Calculated properties

RPBE//rev-vdW-DF2 gives the reaction HI* → H* + I* on Ru(0001) precovered with 6.9 Cl per nm² (1.02 nm² cell) (remark: the clean surface's value is doubtful) a transition-state energy relative to that on the clean surface, both referenced to the gas phase of 1.02 eV.
rev-vdW-DF2 gives the surface reaction N2H4(ads) → 2 NH2(ads) on Mo(321) with 1.8 preadsorbed acetylacetonate ligands per nm² (1.67 nm² cell, acac: acetylacetonate) (remark: this method missed its lab check on clean surfaces' barriers; the layer has a lower arrangement that the search missed; the clean surface's cell may differ in width) a transition-state energy relative to that on the clean surface, both referenced to the gas phase of 0.11 eV.